| Crystal | Space group | Case | Method | Remark | Result |
|---|---|---|---|---|---|
| gallium zinc oxide (amorphous, 1 Ga per 1 Zn) | - | Zn atom (neighbours O at 1.98, 2.04 and 2.09 Å; H at 1.68 Å; nearest metal Zn at 2.98 Å; 1.6 Å from the defect) at an O vacancy holding one H (charge +1; as H on metal; the missing O was bonded to 2 Ga and 2 Zn; nearest metals Zn at 1.6 Å, Zn at 1.9 Å, Ga at 3.1 Å, Zn at 3.1 Å and Ga at 3.2 Å) | r²SCAN ΔSCF | not checked against measurements; a learned potential made the glass; includes a lasting rearrangement of the glass; without the cell's charged background, about 0.2 eV higher per unit of positive charge | ΔEB(Zn 2p) with respect to the pristine-film Zn average 0.29 eV |
| thermal ALD of Ru on Ru(0001) from Ru(C6H6)(tmm), then O2, then NH3 | - | doses: 10 Pa for 2 s then 100 Pa for 10 s then 100 Pa for 10 s, with 5 s purges, tmm: trimethylenemethane | a mean-field microkinetic model on rev-vdW-DF2 (worse than guessing on published processes) | this model missed its lab check; the model has no sink for the precursor's carbon, so any that stays limits growth; rests on which adsorbates are assumed to crowd each other; the precursor may go on decomposing, so the real window may end far lower; the film may be impure | T_min of the ALD window (scan range 50–400 °C) 250 °C |
| SeO2Cl2⁺(g) → SeO2Cl⁺(g, rearranged) + Cl(g) | - | - | ωB97M-V//ωB97X-D3(BJ) | not checked against measurements | energy change on dissociation at 0 K 0.13 eV |
| cubic TaC | Fm-3m | silicon-on-carbon substitution, rich conditions defined by equilibrium with the elemental solids or by vacancy formation energies falling to zero, other intermetallic or compound phases disregarded | r²SCAN | not checked against measurements | Si impurity formation energy in the Ta-rich limit, referenced to bulk Si 3.51 eV; Si impurity formation energy in the C-rich limit, referenced to bulk Si 4.14 eV |
| Ru(allyl)(g) + e⁻ → Ru(g) + allyl⁻(g) | - | - | B2GP-PLYP-D3(BJ)//ωB97X-D3(BJ) | not checked against measurements; an atom's spin-orbit lowering may be too small | thermochemical threshold Eth(0 K) 2.41 eV |
| ZrO2 | Pca21 | interstitial Co | r²SCAN | - | distance between Co and its nearest neighbor O in the +4 charge state 1.82 Å; distance between Co and its nearest neighbor O in the +3 charge state 1.85 Å; distance between Co and its nearest neighbor O in the +1 charge state 1.92 Å; distance between Co and its nearest neighbor O in the 0 charge state 1.92 Å; distance between Co and its nearest neighbor O in the -1 charge state 1.85 Å |
| non-crystalline In–Ga–Zn oxide with [In]:[Ga]:[Zn] = 3:1:2 | - | O atom (neighbours Ga at 1.87 Å (which has 4 O), In at 2.17 Å (5 O), In at 2.21 Å (6 O); 2.96 Å from the defect) at an O vacancy (charge 0; the missing O was bonded to 1 In, 1 Ga and 2 Zn; nearest metals Ga at 1.7 Å, Zn at 1.8 Å, Zn at 1.9 Å, In at 2.6 Å and Ga at 3.3 Å), 1 eV smearing, energy calibration from the experimental ZnO peak position | LAK with a full core hole on r²SCAN geometries | such values missed their lab check; a learned potential made the glass | O K-edge absorption onset at a cross section of 0.25 Mb 531.52 eV; O K-edge absorption centroid position in the 528–548 eV window 538.29 eV; oxygen K-edge absorption peak energy (1st of 2 peaks) 534.2 eV; absorption peak position E_peak at the O K edge (peak 2 of 2) 537.6 eV |
| orthorhombic NiSi | Pnma | silicon-on-nickel-site plus nickel monovacancy pair | r²SCAN + transition-state theory with r²SCAN vibrations | this method missed its lab check on diffusion in compounds; a lower path may exist | log10 of the defect diffusion coefficient along the c axis in cm²/s at 300 °C -21.3 |
| bare Rh(100) following oxygen adsorption, 20.9 × 10¹⁴ cm⁻² O added | - | simulation cell with a 1.15 nm² cross-section parallel to the surface | r²SCAN+rVV10 | a rebuilt layer, which a real surface needn't reach; its electronic state is in doubt; r2SCAN+rVV10's magnetism here may be an artefact; this coverage is unstable against its neighbours, or a lower structure was missed | mean net atomic charge (Bader) before modification, surface Rh that gains 1 added O neighbours 0.05 e; ⟨q_Bader⟩ after modification, surface Rh coordinated by 1 added O 0.22 e; mean Rh–Rh back-bond length before modification, for back bonds that stay intact, surface Rh bonded to 1 of the added O 2.681 Å; mean interatomic distance along intact Rh–Rh back bonds in the modified surface, for surface Rh binding 1 added O 2.692 Å |
| amorphous InGaZnO4 generated with a cooling rate of 270 K/ps | - | Ga atom (bonded to 4 O; 3.35 Å from the defect) at interstitial H (charge -1; as a hydroxyl; nearest metals Ga at 2.6 Å, Zn at 2.6 Å, Ga at 2.7 Å, Zn at 2.7 Å and In at 3.0 Å) | r²SCAN | such values missed their lab check; a learned potential made the glass; it may ionize in a larger cell; metals trap two of the electrons, and in HSE06 such forms are almost never as stable as charge +1; includes a lasting rearrangement of the glass | ⁷¹Ga quadrupole coupling C_Q (eQV_zz/h) 13.0 MHz; asymmetry parameter of the nuclear quadrupole interaction 0.61 |
| cubic In2O3 (space group Ia-3) in which Sb replaces 3.12% of the In atoms (9.5×10²⁰ cm⁻³) | - | neutral impurity under periodic boundary conditions, site surrounded by 6 O, site-symmetry group -3, cell held at the undoped r2SCAN lattice, without spin-orbit coupling | LAK on r²SCAN geometries | not checked against measurements; another form is close in energy, and other methods may prefer it | Fermi energy measured from the bottom of the conduction band for rigid filling of the undoped host bands with as many electrons 1.654 eV; rigid-band density of states at the Fermi level of the undoped host at the same electron concentration 2.4e+21 per eV per cm³ |
| bond scission of adsorbed CH3C(CH)NCCH3 that gives CH3C(CH)N* and CH3C* on the Si-terminated (111) surface of CoSi2 | - | - | r²SCAN+rVV10//rev-vdW-DF2 | the same calculation in rev-vdW-DF2 missed its lab check | activation barrier relative to the adsorbed reactant 0.96 eV |
| freestanding Hf0.5Zr0.5O2 membrane with (110) faces and 8 cation layers, derived from the polar oIII polymorph (Pca2_1) | - | polar axis c, Hf and Zr in alternate planes, with 1 × (3 O replaced by 2 N) on each face per 37 Å² cell | r²SCAN+rVV10 | not checked against measurements | average Bader charge on the cations of cation plane 1, counting from the surface of higher vacuum energy 2.46 e; average Bader charge on the cations of cation plane 2, counting from the surface of higher vacuum energy 2.57 e; average Bader charge on the cations of cation plane 3, counting from the surface of higher vacuum energy 2.66 e; average Bader charge on the cations of cation plane 4, counting from the surface of higher vacuum energy 2.67 e; average Bader charge on the cations of cation plane 5, counting from the surface of higher vacuum energy 2.67 e; average Bader charge on the cations of cation plane 6, counting from the surface of higher vacuum energy 2.64 e |
| amorphous SiO2 with 4.1 OH per nm² | - | reaction O-[C3H9Si]* + RuCp2 → O-Ru(C5H5)* + [C3H9Si]C5H5 (RuCp2 = bis(cyclopentadienyl)ruthenium) at a full inhibitor layer of (dimethylamino)trimethylsilane (bound by SiMe3(NMe2) + H* → SiC3H9* + C2H7N; 2.8 per nm²), 1.45 nm² cell | HSE06-D3(BJ)//r²SCAN+rVV10 | not checked against measurements; one patch of a glass that a learned potential made; the slab has a lower form | energy of the adsorbed products relative to the separated reactants 2.55 eV; reaction energy from the separated reactants to the separated products 3.69 eV |
| H-terminated Si(100)-(2×1), one H per surface dimer atom | - | HfCl4 adsorbed, cell footprint 1.18 nm² | r²SCAN+rVV10 | not checked against measurements | molecular adsorption energy (negative if bound) -0.46 eV |
| oxygen vacancy near the interface of (1-100)-oriented GaN with SiO2 | - | a-SiO2 side, 4.3 Å from interface 2, site with 2 Si nearest neighbors | r²SCAN | one site in one model; shallow levels aren't counted | stable charge state at the VBM of GaN 2 e; q(EF = E_CBM), GaN 0.00 e |